Pt2Si3 (P63/mmc), Ge substituting for Pt, 1 in 12 by r2SCAN (remark: doubtful) -> substitution energy E_sub 2.75 eV
triclinic BiTaO4 (P-1, #2), Ge atom occupying a Ta lattice site (site 1 of 2), substituted fraction x = 1/4 by PBEsol -> substitution energy E_sub 6.06 eV
BaMgAuGa2 (Imm2), (100) surface, 11.1 Å film by LDA -> work function 3.63 eV
monoclinic Ga3Al3P4As2 (Cm, #8), Zn atom occupying a Ga lattice site (site 3 of 3), substituted fraction x = 1/9 by rVV10 (remark: doubtful: it includes the strain energy of another functional's geometry) -> substitution energy E_sub 0.73 eV
rhombohedral Au2Sn3 (R-3c, #167) by PET-OMat-S (machine-learned potential) -> formation energy per atom -0.13 eV atom⁻¹
monoclinic WMo8Pt3 (P2/m, #10), neutral Pt monovacancy (next to 10 Mo and 2 W), 24-atom supercell by PBEsol -> density of states N(E) averaged over approximately E_F ± 0.4 eV 0.901 states/eV per atom
rhombohedral Ca2NBr(11-20) surface (R-3m, #166), thickness t = 7.3 Å by r2SCAN -> IP 3.11 eV
Sr3Ti2SnO9 (P-3m1), Fe substituting for Ti, 1 in 4 by PBEsol (remark: doubtful: the moment doesn't fit the electron count, so bands are partly filled on this k-mesh) -> net spin magnetisation per cell 3.44 Bohr magnetons, maximum site-projected spin moment 2.689 Bohr magnetons
monoclinic Ca2Ir2GaAl(001) surface (C2/c, #15), thickness t = 8.3 Å by HSE06 (remark: doubtful: it includes the strain energy of another functional's geometry) -> γ_surf 1.19 J m⁻²
trigonal InAl3N2As2(11-20) surface (P3m1, #156), thickness t = 3.6 Å by r2SCAN (remark: doubtful: it includes the strain energy of another functional's geometry) -> γ_surf 0.41 J m⁻²
Hg2As3Br (C2/c) by r2SCAN+D3(BJ) -> theoretical largest spacing between adjacent energy levels near the Fermi level 1.204 eV, theoretical electronic gap between occupied and empty levels 1.204 eV
rhombohedral ZrTa2Ir2Ga2 (R-3m, #166) by PET-OMat-S (machine-learned potential) -> G_VRH 62.76 GPa, Hill Young's modulus E_H 163.9 GPa, second-order elastic constant C11 258.0 GPa, second-order elastic constant C12 121.3 GPa, second-order elastic constant C13 96.47 GPa, second-order elastic constant C33 163.0 GPa
monoclinic CsHgBrICl (P2_1/m, #11) by r2SCAN+D4 (remark: doubtful: it includes the strain energy of another functional's geometry) -> formation energy per atom -1.29 eV atom⁻¹
tetragonal Rb2MgCdF6 (P4/mmm, #123), neutral Rb monovacancy, relative to the pure elements, supercell of 40 atoms by MACE-MPA-0 (machine-learned potential) -> ΔE_f 4.98 eV
rhombohedral Li2HCl (R-3m, #166) by PBEsol -> incompressibility 34 GPa
Rb2TeO2F4 (C2/m), (110) surface, 20.7 Å film by SevenNet-l3i5 (machine-learned potential) -> γ_surf 0.15 J m⁻²